DFT results

We ran r2SCAN+rVV10 on Al2TeSe2 (I41md) and found that its density of states effective mass for electrons is 1.1 mₑ, its conduction-band effective DOS at 300 K is 2.9e+19 cm⁻³, its CB1–CB2 separation is 0.71 eV, its mh is 2.4 mₑ, its density-of-states mass md* for holes is 6.7 mₑ and its hole effective density of states (Nv) at 300 K is 4.4e+20 cm⁻³.

We ran r2SCAN meta-GGA on Sr2Mg3F10 (#12) and found that its density of states effective mass for electrons is 0.52 mₑ, its conduction-band effective DOS at 300 K is 9.3e+18 cm⁻³, its CB1–CB2 separation is 1.37 eV, its mh is 19 mₑ, its density-of-states mass md* for holes is 13 mₑ and its hole effective density of states (Nv) at 300 K is 1.1e+21 cm⁻³.

When C5H12ClNO (#14) is calculated with r2SCAN+rVV10, the density of states effective mass for electrons is 3.9 mₑ, the conduction-band effective DOS at 300 K is 1.9e+20 cm⁻³, the CB1–CB2 separation is 0.08 eV, the mh is 7.1 mₑ, the density-of-states mass md* for holes is 11 mₑ and the hole effective density of states (Nv) at 300 K is 9.6e+20 cm⁻³.

We ran r2SCAN+rVV10 on Tl3Sc3PaSe8 (#166) and found that its density of states effective mass for electrons is 4.0 mₑ, its conduction-band effective DOS at 300 K is 2e+20 cm⁻³, its energy offset of the next same-spin conduction band is 0.00 eV, its mh is 45 mₑ, its density-of-states mass md* for holes is 13 mₑ and its hole effective density of states (Nv) at 300 K is 1.1e+21 cm⁻³.

We ran r2SCAN+rVV10 on CsNaTlAs (#44) and found that its density of states effective mass for electrons is 2.4 mₑ, its conduction-band effective DOS at 300 K is 9.3e+19 cm⁻³, its CB1–CB2 separation is 2.09 eV, its mh is 0.49 mₑ, its density-of-states mass md* for holes is 1.2 mₑ and its hole effective density of states (Nv) at 300 K is 3.1e+19 cm⁻³.

We ran r2SCAN meta-GGA on Sr2VN3 (C2/c) and found that its density of states effective mass for electrons is 1.3 mₑ, its conduction-band effective DOS at 300 K is 3.6e+19 cm⁻³, its CB1–CB2 separation is 0.06 eV, its mh is 1.5 mₑ, its density-of-states mass md* for holes is 2.7 mₑ and its hole effective density of states (Nv) at 300 K is 1.1e+20 cm⁻³.

When α-LiGaSiO4 is calculated with r2SCAN meta-GGA, the density of states effective mass for electrons is 0.49 mₑ, the conduction-band effective DOS at 300 K is 8.6e+18 cm⁻³, the CB1–CB2 separation is 2.17 eV, the mh is 8.8 mₑ, the density-of-states mass md* for holes is 9.6 mₑ and the hole effective density of states (Nv) at 300 K is 7.5e+20 cm⁻³.

When KNaTeF6 (#149) is calculated with r2SCAN meta-GGA, the density of states effective mass for electrons is 1.7 mₑ, the conduction-band effective DOS at 300 K is 5.4e+19 cm⁻³, the CB1–CB2 separation is 1.07 eV, the mh is 19 mₑ, the density-of-states mass md* for holes is 27 mₑ and the hole effective density of states (Nv) at 300 K is 3.5e+21 cm⁻³.

We ran r2SCAN meta-GGA on Rb4Tc6S13 (C2/c) and found that its density of states effective mass for electrons is 22 mₑ, its conduction-band effective DOS at 300 K is 2.5e+21 cm⁻³, its CB1–CB2 separation is 0.00 eV, its mh is 2.4 mₑ, its density-of-states mass md* for holes is 2.9 mₑ and its hole effective density of states (Nv) at 300 K is 1.3e+20 cm⁻³.

When Li2MgCoCl6 (R3) is calculated with r2SCAN+U, the density of states effective mass for electrons is 19 mₑ, the conduction-band effective DOS at 300 K is 2.1e+21 cm⁻³, the energy offset of the next same-spin conduction band is 0.64 eV, the mh is 3.8 mₑ, the density-of-states mass md* for holes is 6.5 mₑ and the hole effective density of states (Nv) at 300 K is 4.2e+20 cm⁻³.

We ran r2SCAN meta-GGA on GaZrF5 (#14) and found that its density of states effective mass for electrons is 4.5 mₑ, its conduction-band effective DOS at 300 K is 2.4e+20 cm⁻³, its CB1–CB2 separation is 0.14 eV, its mh is 11 mₑ, its density-of-states mass md* for holes is 14 mₑ and its hole effective density of states (Nv) at 300 K is 1.3e+21 cm⁻³.

We ran r2SCAN meta-GGA on Sr3Te2O9 (#194) and found that its density of states effective mass for electrons is 0.44 mₑ, its conduction-band effective DOS at 300 K is 7.4e+18 cm⁻³, its CB1–CB2 separation is 0.50 eV, its mh is 1.9 mₑ, its density-of-states mass md* for holes is 1.9 mₑ and its hole effective density of states (Nv) at 300 K is 6.4e+19 cm⁻³.

We ran r2SCAN+U on Rb3CeU2O9 (#156) and found that its density of states effective mass for electrons is 32 mₑ, its conduction-band effective DOS at 300 K is 4.6e+21 cm⁻³, its energy offset of the next same-spin conduction band is 0.13 eV, its opposite-spin CB edge relative to the overall CB minimum is 0.02 eV, its density-of-states mass md* for holes is 23 mₑ and its hole effective density of states (Nv) at 300 K is 2.8e+21 cm⁻³.

We ran r2SCAN+rVV10 on VOCl3 (#62) and found that its density of states effective mass for electrons is 18 mₑ, its conduction-band effective DOS at 300 K is 1.9e+21 cm⁻³, its CB1–CB2 separation is 0.00 eV, its mh is 3.2 mₑ, its density-of-states mass md* for holes is 4.8 mₑ and its hole effective density of states (Nv) at 300 K is 2.6e+20 cm⁻³.

We ran r2SCAN meta-GGA on La9In5S21 (#146) and found that its density of states effective mass for electrons is 3.6 mₑ, its conduction-band effective DOS at 300 K is 1.7e+20 cm⁻³, its CB1–CB2 separation is 0.03 eV, its mh is 1.1 mₑ, its density-of-states mass md* for holes is 1.4 mₑ and its hole effective density of states (Nv) at 300 K is 4.1e+19 cm⁻³.

We ran r2SCAN meta-GGA on Li7AmO6 (#146) and found that its density of states effective mass for electrons is 1.6 mₑ, its conduction-band effective DOS at 300 K is 5e+19 cm⁻³, its energy offset of the next same-spin conduction band is 0.52 eV, its opposite-spin CB edge relative to the overall CB minimum is 1.89 eV, its mh is 12 mₑ and its density-of-states mass md* for holes is 15 mₑ.

We ran r2SCAN+rVV10 on Rb2VS3 (#63) and found that its density of states effective mass for electrons is 2.2 mₑ, its conduction-band effective DOS at 300 K is 8.2e+19 cm⁻³, its energy offset of the next same-spin conduction band is 0.01 eV, its opposite-spin CB edge relative to the overall CB minimum is 0.40 eV, its mh is 26 mₑ and its density-of-states mass md* for holes is 20 mₑ.

We ran r2SCAN meta-GGA on K2Fe2CrSe4 (#12) and found that its density of states effective mass for electrons is 8.9 mₑ, its conduction-band effective DOS at 300 K is 6.7e+20 cm⁻³, its energy offset of the next same-spin conduction band is 0.14 eV, its mh is 0.96 mₑ, its density-of-states mass md* for holes is 2.4 mₑ and its hole effective density of states (Nv) at 300 K is 9.1e+19 cm⁻³.

We ran r2SCAN meta-GGA on Li2CdZrSe4 (#10) and found that its density of states effective mass for electrons is 1.1 mₑ, its conduction-band effective DOS at 300 K is 2.9e+19 cm⁻³, its CB1–CB2 separation is 1.06 eV, its mh is 0.63 mₑ, its density-of-states mass md* for holes is 1.6 mₑ and its hole effective density of states (Nv) at 300 K is 5e+19 cm⁻³.

We ran r2SCAN meta-GGA on NaLiTiS3 (#11) and found that its density of states effective mass for electrons is 3.7 mₑ, its conduction-band effective DOS at 300 K is 1.8e+20 cm⁻³, its CB1–CB2 separation is 0.02 eV, its mh is 0.87 mₑ, its density-of-states mass md* for holes is 1.6 mₑ and its hole effective density of states (Nv) at 300 K is 4.9e+19 cm⁻³.

We ran r2SCAN+U on Ac2NiRhO6 (P21/c) and found that its density of states effective mass for electrons is 14 mₑ, its conduction-band effective DOS at 300 K is 1.4e+21 cm⁻³, its energy offset of the next same-spin conduction band is 0.00 eV, its mh is 9.5 mₑ, its density-of-states mass md* for holes is 10 mₑ and its hole effective density of states (Nv) at 300 K is 8.5e+20 cm⁻³.

We ran r2SCAN meta-GGA on Rb2Na2CmO4 (#12) and found that its density of states effective mass for electrons is 8.4 mₑ, its conduction-band effective DOS at 300 K is 6.1e+20 cm⁻³, its energy offset of the next same-spin conduction band is 1.30 eV, its mh is 6.7 mₑ, its density-of-states mass md* for holes is 14 mₑ and its hole effective density of states (Nv) at 300 K is 1.3e+21 cm⁻³.

We ran r2SCAN+rVV10 on K3ErY2Se6 (#12) and found that its density of states effective mass for electrons is 1.4 mₑ, its conduction-band effective DOS at 300 K is 4.1e+19 cm⁻³, its CB1–CB2 separation is 0.37 eV, its mh is 0.70 mₑ, its density-of-states mass md* for holes is 1.4 mₑ and its hole effective density of states (Nv) at 300 K is 4e+19 cm⁻³.

We ran r2SCAN+rVV10 on Cs2Sc2HfS6 (#12) and found that its density of states effective mass for electrons is 1.3 mₑ, its conduction-band effective DOS at 300 K is 3.6e+19 cm⁻³, its CB1–CB2 separation is 0.42 eV, its mh is 0.71 mₑ, its density-of-states mass md* for holes is 2.1 mₑ and its hole effective density of states (Nv) at 300 K is 7.7e+19 cm⁻³.